Relaxed structures from a DFT study of As on Ga's site near the interface of Al2O3 on cation-terminated In0.5Ga0.5As(001)

They can include metastable forms and reference structures, such as a clean host or a free molecule. Learned potentials proposed many of the starting structures, and made any amorphous part.

A periodic cell (Al116As97Ga55H4In56O196, charge +1, net moment 1 μB), relaxed in HSE06:
524
Lattice="11.849 11.7451 0 -11.849 11.7451 0 0.4268 0.5867 31.418" pbc="T T T"
In -5.331 5.639 0.022
In -5.329 17.377 0.019
Ga -2.758 3.136 0.081
O -3.98 10.584 0.121
O 7.862 10.578 0.121
In -11.351 11.853 0.065
In 0.491 11.855 0.059
Ga -2.754 14.881 0.088
Ga 2.673 3.313 0.229
Ga 2.666 15.063 0.229
In -0.419 6.614 0.27
In -0.42 18.355 0.268
In -5.701 11.801 0.456
In 6.144 11.8 0.453
Ga -8.918 9.17 0.844
Ga 2.928 9.173 0.837
Ga -2.875 9.274 0.831
Ga 8.97 9.268 0.829
As 4.404 4.747 1.52
As 4.398 16.496 1.52
As -1.582 4.719 1.653
As -4.306 7.464 1.75
As -4.19 13.55 1.661
As 7.654 13.55 1.655
As -1.581 16.463 1.659
As 1.56 7.476 1.822
As -10.147 13.413 1.823
As 1.695 13.414 1.821
As -4.307 19.201 1.751
As 1.557 19.217 1.824
As -1.293 10.778 1.873
As 10.553 10.774 1.868
As -7.405 10.631 2.01
As 4.438 10.633 2.008
In 0.068 3.229 3.098
In -5.904 15.017 3.071
In 0.063 14.967 3.107
In 5.941 15.019 3.067
Ga -2.94 6.087 3.244
Ga 3.123 6.093 3.188
Ga -2.811 12.111 3.227
Ga 9.037 12.114 3.217
Ga -2.943 17.823 3.25
Ga 3.118 17.837 3.193
In -5.831 8.967 3.278
In 6.015 8.966 3.269
In 0.098 9.124 3.301
In 0.097 20.869 3.297
Ga -8.819 12.1 3.396
Ga 3.021 12.101 3.396
As 1.705 4.638 4.625
As -4.196 10.537 4.628
As 7.647 10.541 4.62
As 1.699 16.381 4.632
As -1.518 1.856 4.698
As -4.315 4.642 4.68
As -7.495 7.606 4.734
As -1.525 7.589 4.676
As 4.358 7.608 4.731
As -7.363 13.557 4.718
As -1.518 13.597 4.715
As 4.476 13.562 4.715
As -4.309 16.374 4.695
As -1.529 19.333 4.674
As -10.147 10.547 4.784
As 1.699 10.55 4.791
In 0.071 0.334 6.129
In 0.125 6.139 6.103
Ga -2.869 9.082 6.141
Ga 8.977 9.088 6.126
In -5.789 12 6.121
In 6.052 12.003 6.11
In 0.113 17.88 6.105
Ga 3.061 3.231 6.158
Ga -2.901 3.258 6.165
In -5.854 6.146 6.16
In 5.994 6.141 6.153
Ga -8.803 9.091 6.233
Ga 3.047 9.09 6.232
In 0.057 12.064 6.152
Ga -2.908 14.98 6.196
Ga 3.052 14.974 6.166
As 1.689 1.762 7.622
As -1.496 4.709 7.609
As 4.412 4.691 7.643
As -4.251 7.628 7.616
As 1.673 7.602 7.648
As 7.597 7.636 7.611
As -7.399 10.571 7.635
As -1.517 10.561 7.615
As 4.443 10.583 7.635
As 10.333 10.579 7.59
As -4.239 13.471 7.649
As 1.679 13.504 7.63
As 7.594 13.509 7.61
As 4.399 16.442 7.644
As -1.499 16.456 7.63
As 1.658 19.345 7.648
Ga 9.016 12.091 9.037
In 0.096 3.24 9.081
Ga 3.055 6.149 9.103
Ga -2.861 6.172 9.074
In -5.835 9.086 9.108
In 0.063 9.086 9.084
In 5.997 9.078 9.092
Ga -8.779 12.043 9.078
Ga -2.869 12.006 9.111
Ga 3.045 12.034 9.093
In -5.838 14.958 9.091
In 0.074 14.959 9.101
In 6.007 14.974 9.093
Ga -2.901 17.908 9.074
Ga 3.042 17.897 9.111
In 0.081 20.883 9.061
As -4.23 4.708 10.546
As -10.163 10.563 10.537
As 1.661 10.558 10.545
As 7.597 10.648 10.487
As 1.67 4.715 10.569
As -1.504 7.609 10.576
As 4.435 7.596 10.583
As -4.234 10.537 10.58
As -7.431 13.503 10.57
As -1.496 13.474 10.582
As 4.402 13.516 10.559
As 10.356 13.509 10.563
As -4.229 16.439 10.56
As 1.649 16.457 10.57
As 4.429 19.336 10.573
As -1.47 19.355 10.575
In 0.104 0.282 12.011
Ga 3.028 3.233 12.001
Ga -2.856 3.26 12.012
Ga -2.884 9.049 12.042
As 8.906 9.049 12.033
Ga 3.002 9.054 11.978
In -5.799 12.054 12.02
In 6.024 12.09 12.034
Ga -2.857 14.97 12.022
Ga 3.026 14.991 12.013
Ga 3.023 20.8 11.977
In 6.034 6.128 12.068
In -5.796 6.157 12.071
In 0.093 6.165 12.078
In 0.092 12.005 12.071
In 0.107 17.885 12.135
As -7.447 10.524 13.366
As 4.406 10.518 13.358
As 1.643 1.815 13.485
As -1.484 4.667 13.544
As 4.412 4.656 13.5
As -1.527 10.501 13.502
As 10.342 10.488 13.491
As -4.224 13.554 13.495
As 1.662 13.559 13.491
As 7.624 13.575 13.481
As 4.426 16.416 13.489
As -4.195 7.591 13.583
As 1.667 7.653 13.555
As -1.487 16.383 13.563
As 1.69 19.393 13.561
As -4.222 19.236 13.692
Ga -8.782 12.02 14.764
Ga 3.083 12.021 14.774
Ga 3.047 6.124 14.947
In -5.856 9.15 14.89
In 5.969 9.155 14.913
Ga -2.857 12.042 14.905
Ga 8.947 12.047 14.893
In -5.881 14.932 15.007
In 5.974 14.959 15.012
Ga 3.074 17.867 14.96
In 0.081 3.235 15.089
Ga -2.824 6.079 15.08
In -0.036 9.011 15.062
In 0.097 14.957 15.106
In -0.029 20.69 15.08
Ga -2.797 17.739 15.163
As -10.276 10.71 16.21
As 1.601 10.714 16.226
As -4.399 10.773 16.315
As 7.45 10.762 16.319
As -7.341 13.217 16.342
As 4.528 13.228 16.341
As 4.5 7.566 16.388
As 4.511 19.33 16.386
As 1.758 4.707 16.497
As -1.474 13.346 16.498
As 10.373 13.335 16.465
As 7.646 16.296 16.534
As 1.772 16.448 16.497
As -4.228 16.255 16.572
As -1.451 7.456 16.681
As -1.447 19.172 16.716
Ga 2.899 9.061 17.42
Ga 2.899 20.815 17.41
Ga -3.087 9.12 17.503
Ga 8.765 9.109 17.507
Ga -8.771 14.659 17.643
Ga 3.083 14.653 17.648
In -5.429 6.455 17.805
In 6.414 6.451 17.81
In 0.414 0.51 18.019
In 0.42 12.253 18.027
Ga -2.974 14.553 18.033
Ga 8.872 14.557 17.999
O 1.534 8.007 18.165
O 1.537 19.759 18.159
In 0.495 6.2 18.313
In -5.751 12.138 18.298
In 6.092 12.149 18.303
In 0.543 17.933 18.333
O -4.462 8.168 18.393
O 7.382 8.167 18.391
O 1.623 2.131 18.588
O 1.63 13.876 18.596
O -3.992 13.226 18.945
O 7.857 13.238 18.929
H -2.177 3.689 19.003
O -7.502 15.084 18.952
O 4.349 15.084 18.954
H -2.198 15.448 19.038
O -9.011 10.033 19.084
O 2.841 10.021 19.096
O -3.079 10.164 19.123
O 8.771 10.161 19.118
O 3.395 6.026 19.519
O 3.377 17.765 19.522
Al 1.379 8.988 19.602
O -7.484 12.454 19.602
O 4.357 12.454 19.604
Al 1.382 20.742 19.596
O -6.095 10.263 19.673
O 5.757 10.271 19.67
O 0.744 4.632 19.763
Al 4.596 4.84 19.802
Al -4.605 9.301 19.764
Al 7.243 9.303 19.762
O 0.748 16.371 19.78
Al 4.591 16.588 19.802
O -5.764 17.58 19.793
O 6.075 17.587 19.787
O -0.313 21.093 19.847
O -0.312 9.351 19.853
O -0.186 11.778 19.942
O 11.666 11.776 19.934
Al 1.178 2.966 20.078
Al -1.635 10.644 20.136
Al 10.216 10.643 20.132
Al -7.783 10.797 20.148
Al 1.181 14.705 20.088
Al 4.066 10.796 20.151
O -0.032 6.965 20.464
O -0.022 18.707 20.47
Al -7.442 13.998 20.587
Al 4.407 13.998 20.589
O -0.353 2.506 20.823
Al -3.809 13.222 20.766
Al 8.045 13.226 20.755
O -0.354 14.25 20.828
O -5.544 13.958 20.908
O 6.307 13.957 20.898
O 2.304 20.075 20.946
Al 3.128 6.814 21.004
O 2.301 8.323 20.954
Al 3.124 18.562 21.006
O 2.629 2.938 21.091
O -2.248 12.235 21.125
O 9.604 12.236 21.113
O 2.633 14.681 21.098
Al 0.489 5.52 21.247
O -4.626 8.211 21.195
O 7.222 8.213 21.192
Al -0.808 8.345 21.341
Al 0.487 17.263 21.262
Al -0.806 20.088 21.338
Al -5.621 6.715 21.36
Al 6.23 6.714 21.362
O -2.229 9.532 21.406
O -7.067 15.771 21.383
O 4.786 15.771 21.382
O -2.228 21.277 21.401
O -3.249 14.844 21.506
O 8.604 14.845 21.495
Al -0.398 12.594 21.637
Al 11.455 12.594 21.627
O -8.627 10.629 21.794
O 3.224 10.626 21.799
Al -1.519 3.288 21.946
O -4.473 11.935 21.934
O 7.382 11.938 21.925
Al -1.522 15.032 21.949
Al -5.104 15.436 21.919
Al 6.745 15.434 21.91
O 2.151 5.663 21.991
O 4.585 6.929 21.986
O 2.151 17.413 22.001
O 4.583 18.674 21.983
O -0.855 4.913 22.233
O -7.509 12.943 22.176
O 4.345 12.94 22.175
O -0.862 16.657 22.241
O 6.968 17.184 22.349
Al 3.099 4.087 22.44
O -10.568 12.675 22.384
O 1.281 12.672 22.386
Al 3.099 15.832 22.444
O -4.887 17.186 22.359
O -1.918 7.391 22.469
Al -3.32 8.55 22.493
O 0.376 9.046 22.526
Al 2.192 9.253 22.471
O -1.918 19.137 22.465
Al -3.319 20.297 22.49
O 0.376 20.793 22.521
Al 2.191 21.001 22.467
Al -5.831 12.839 22.622
Al 6.023 12.837 22.617
Al -2.834 11.493 22.812
Al 9.018 11.496 22.805
Al -8.946 12.112 22.819
Al 2.906 12.112 22.819
O -0.949 11.433 23.019
O 10.903 11.435 23.008
O -0.806 2.323 23.253
O -0.807 14.061 23.252
O -5.289 14.441 23.365
O 6.566 14.44 23.355
Al -1.53 6.034 23.492
Al -1.542 17.783 23.496
O 1.641 3.749 23.61
O 2.92 8.101 23.629
O 1.635 15.495 23.608
O 2.916 19.849 23.625
O 4.19 4.76 23.697
O -3.265 9.959 23.661
O 8.587 9.963 23.656
O 4.189 16.506 23.697
Al 1.07 2.064 23.788
Al 3.846 6.565 23.805
O -4.215 7.685 23.829
Al -0.006 10.221 23.813
Al 1.072 13.807 23.79
Al 3.835 18.309 23.802
O -4.211 19.438 23.828
Al -0.007 21.968 23.807
Al -4.524 5.982 24.033
O -2.971 12.905 23.959
O 8.884 12.906 23.954
Al -4.548 17.74 24.047
O 1.827 10.329 24.061
O 1.826 22.076 24.057
O -2.859 5.175 24.238
O -2.872 16.931 24.246
O -0.06 6.361 24.441
O -5.642 12.209 24.386
O 6.215 12.209 24.381
O -9.021 13.029 24.359
O 2.83 13.036 24.357
O -0.065 18.109 24.439
Al -4.476 13.519 24.603
Al 7.379 13.521 24.595
Al 1.221 5.111 24.728
O 5.318 6.818 24.734
Al 1.213 16.857 24.726
O 5.3 18.556 24.742
Al -1.506 13.433 24.911
Al 10.343 13.437 24.913
Al -3.643 8.94 25.092
Al 8.209 8.947 25.089
Al 2.435 8.977 25.088
Al 2.432 20.724 25.086
O 0.271 1.464 25.235
O -0.79 9.558 25.236
O 0.272 13.209 25.235
Al -6.783 16.402 25.244
Al 5.068 16.43 25.244
O -5.023 16.533 25.245
O 6.832 16.54 25.241
O 2.659 17.689 25.247
O -0.792 21.308 25.232
O 2.667 5.944 25.251
O -5.463 9.55 25.397
O 6.388 9.555 25.399
O -2.342 7.566 25.546
O -2.342 19.316 25.546
Al -3.282 4.148 25.718
Al -0.413 7.772 25.702
Al -3.286 15.893 25.715
Al -0.416 19.521 25.7
O -1.579 3.369 25.794
O -1.583 15.112 25.787
Al -6.424 8.164 25.894
Al 5.43 8.167 25.895
Al -5.736 11.231 25.865
Al 6.116 11.237 25.865
Al -8.126 13.215 25.884
Al 3.724 13.229 25.882
O -7.201 14.782 25.968
O 4.646 14.799 25.966
O -3.981 14.269 26.062
O 7.871 14.27 26.053
O 1.28 8.316 26.206
O 3.76 8.766 26.207
O 1.276 20.064 26.205
O 3.756 20.511 26.207
O 1.065 4.316 26.311
O -2.067 12.252 26.286
O 9.782 12.256 26.289
O 1.06 16.062 26.308
O -7.238 11.822 26.547
O 4.615 11.835 26.543
O -3.222 9.703 26.683
O 8.628 9.707 26.682
Al -1.53 10.511 26.694
Al 10.319 10.514 26.691
Al 0.769 1.059 26.839
Al 0.769 12.806 26.841
O 4.56 5.367 26.904
O 4.554 17.124 26.908
Al 2.649 5.116 27.018
Al 2.644 16.863 27.014
Al -0.395 3.674 27.095
O -0.682 6.577 27.053
Al -2.445 6.662 27.052
O -5.254 7.483 27.086
O 6.601 7.478 27.081
O 0.277 11.187 27.058
O -9.426 13.241 27.122
O 2.423 13.246 27.119
Al -0.401 15.42 27.091
O -0.683 18.324 27.05
Al -2.446 18.406 27.05
O 0.276 22.932 27.058
O -4.869 12.061 27.215
O 6.981 12.064 27.218
O -3.109 5.059 27.255
O -3.104 16.8 27.255
Al -3.358 13.036 27.374
Al 8.49 13.045 27.378
Al 2.631 8.105 27.588
Al 2.63 19.852 27.587
Al -6.971 15.421 27.734
Al 4.873 15.431 27.731
O -0.266 2.078 27.876
O -0.268 13.826 27.873
O 1.95 6.464 27.98
Al -4.188 8.847 28.025
Al 7.665 8.847 28.023
O 1.948 18.211 27.977
Al 5.625 6.34 28.122
Al 5.618 18.093 28.129
O 3.128 3.821 28.207
O -0.996 9.465 28.208
O 3.123 15.571 28.204
O -0.995 21.209 28.204
Al 0.291 6.215 28.445
O 4.196 7.572 28.394
O -5.753 9.718 28.447
O 6.1 9.706 28.445
Al -6.408 12.131 28.354
Al 5.44 12.144 28.351
Al 0.289 17.961 28.442
O 4.192 19.325 28.401
O -2.958 7.476 28.461
O -6.914 13.855 28.474
O 4.933 13.865 28.473
O -3.04 14.428 28.533
O 8.781 14.435 28.53
O -5.562 16.37 28.472
O 6.277 16.381 28.476
O -2.958 19.22 28.461
Al 0.394 10.426 28.611
Al 0.397 22.165 28.607
O -0.071 4.505 28.687
O 1.991 9.541 28.674
Al -3.822 15.976 28.719
Al 8.016 15.986 28.72
O -0.075 16.251 28.684
O 1.991 21.284 28.676
O -2.594 12.073 28.836
O 9.259 12.082 28.843
Al -8.744 13.712 28.754
Al 3.103 13.718 28.751
O -8.11 11.915 29.142
O 3.741 11.92 29.137
Al 10.615 13.139 29.236
Al -1.254 13.155 29.229
Al -1.831 8.485 29.45
Al -6.629 8.576 29.423
Al 5.221 8.569 29.42
Al -1.829 20.229 29.448
O -3.378 9.517 29.504
O 8.477 9.521 29.499
O -0.379 7.197 29.677
Al 3.056 10.488 29.744
O -0.068 11.778 29.718
O -0.378 18.943 29.676
O -0.057 23.514 29.721
O -5.656 7.12 29.755
O 6.193 7.11 29.752
Al -8.796 10.485 29.751
Al -3.768 11.167 29.775
Al 8.081 11.169 29.773
O -5.317 12.044 29.836
O 6.53 12.044 29.833
O 1.743 2.138 29.918
O 1.742 13.887 29.916
Al 0.655 3.538 30.018
Al 0.651 15.285 30.015
O -3.532 4.76 30.444
O -3.528 16.497 30.443
O -0.948 2.683 30.56
O -7.647 9.39 30.576
O 4.202 9.389 30.57
O -0.949 14.432 30.562
H -7.694 15.009 30.684
H 4.15 15.015 30.685
O 1.5 4.644 31.074
O 1.493 16.395 31.071
O -1.39 8.798 31.179
O -9.683 10.783 31.238
O 2.166 10.789 31.23
O -1.393 20.539 31.179
